TiTaCAl (space group R3m, no. 160) by optB88-vdW (remark: doubtful: it includes the strain energy of another functional's geometry) -> E$_{form}$ -0.6 eV atom⁻¹
Cs$_2$CuF$_6$ (space group Fm$\bar{3}$m, no. 225), Rb$_\text{Cs}$ defect, 12.5% Rb substitution by PBEsol -> cell spin magnetic moment 4 μ_B, maximum local spin moment 0.464 μ_B
HZO (HfZrO$_4$) (space group Pc, no. 7), (010) facet, 10.1 Å thin film by PBEsol -> nearest-neighbor distance averaged over all atoms 2.052 Å, slab thickness between the outermost nuclei 9.258 Å, minimum distance between any two atoms 1.959 Å
B31 nickel monosilicide, (001) facet, 8.3 Å thin film by PBE (remark: doubtful: it includes the strain energy of another functional's geometry) -> surface formation energy 1.9 J m⁻²
chalcopyrite magnesium silicon arsenide (space group I$\bar{4}$2d, no. 122), Si$_\text{As}^{0}$ defect, cell size N$_{atoms}$ = 32 by PBEsol -> cell spin magnetic moment 0.998 μ_B, maximum local spin moment 0.170 μ_B
Mg$_3$ZnO$_4$ (space group Pm$\bar{3}$m, no. 221) by PBE -> B$_0$ 156 GPa
W$_2$SeTe$_3$ (space group Pm, no. 6), V$_\text{W}^{0}$ defect (site 3 of 4), relative to the pure elements, supercell of 24 atoms by rev-vdW-DF2 (remark: doubtful: it includes the strain energy of another functional's geometry) -> formation energy E$_f$ 1.7 eV
LaBi, (001) film, about 10 Å thick, with Ga for the outermost La by PW91 -> electronic density of states near the Fermi level (within about 0.2 eV) 1.069 states/eV per atom